Calculations on Ca3MgO4 [Pmmm] with r²SCAN shifted to the HSE06 gap yield a static refractive index n(0) of 1.80, an ion-clamped dielectric constant of 3.25, a refractive index at 589 nm of 1.83, a long-wavelength refractive-index anisotropy of 0.003, an optical anisotropy Δn (589 nm) of 0.003 and an Abbe's number of 46.
With r²SCAN shifted to the HSE06 gap, we obtain for KMoO2(PO4) [Fddd] a static refractive index n(0) of 1.80, an ion-clamped dielectric constant of 3.22, a refractive index at 589 nm of 1.83, a long-wavelength refractive-index anisotropy of 0.127, an optical anisotropy Δn (589 nm) of 0.138 and an Abbe's number of 29.
With r²SCAN+rVV10 shifted to the HSE06 gap, we obtain for orthorhombic SrGeSe2 [Pmn2_1] a static refractive index n(0) of 3.04, an ion-clamped dielectric constant of 9.26, a refractive index at 589 nm of 3.39, a long-wavelength refractive-index anisotropy of 0.281, an optical anisotropy Δn (589 nm) of 0.763 and an absorption threshold for vertical transitions at α = 1 μm⁻¹ of 1.62 eV.
Calculations on cubic Mg6PbO8 [Fm-3m] with r²SCAN shifted to the HSE06 gap yield a static refractive index n(0) of 1.81, an ion-clamped dielectric constant of 3.28, a refractive index at 589 nm of 1.84, an Abbe's number of 37, an absorption threshold for vertical transitions at α = 1 μm⁻¹ of 4.53 eV and a computed E_onset − E_g of 0.71 eV.
With r²SCAN+rVV10 shifted to the HSE06 gap, we obtain for orthorhombic V2O8S [Pnma] a static refractive index n(0) of 2.12, an ion-clamped dielectric constant of 4.49, a refractive index at 589 nm of 2.25, a long-wavelength refractive-index anisotropy of 0.055, an optical anisotropy Δn (589 nm) of 0.088 and an absorption threshold for vertical transitions at α = 1 μm⁻¹ of 3.05 eV.
With r²SCAN+U shifted to the HSE06 gap, we obtain for monoclinic Pt2NiRb2O6 [C2/m] a static refractive index n(0) of 2.15, an ion-clamped dielectric constant of 4.61, a refractive index at 589 nm of 2.23, a long-wavelength refractive-index anisotropy of 0.281, an optical anisotropy Δn (589 nm) of 0.326 and an Abbe's number of 19.
Calculations on triclinic PdRbHCl6 [P-1] with r²SCAN+rVV10 shifted to the HSE06 gap yield a static refractive index n(0) of 2.15, an ion-clamped dielectric constant of 4.63, a refractive index at 589 nm of 2.51, a long-wavelength refractive-index anisotropy of 0.197, an optical anisotropy Δn (589 nm) of 0.371 and an absorption threshold for vertical transitions at α = 1 μm⁻¹ of 2.36 eV.
Calculations on trigonal Tc2AcO8I [P-3m1] with r²SCAN shifted to the HSE06 gap yield a static refractive index n(0) of 1.98, an ion-clamped dielectric constant of 3.91, a refractive index at 589 nm of 2.18, a long-wavelength refractive-index anisotropy of 0.051, an optical anisotropy Δn (589 nm) of 0.001 and an absorption threshold for vertical transitions at α = 1 μm⁻¹ of 2.35 eV.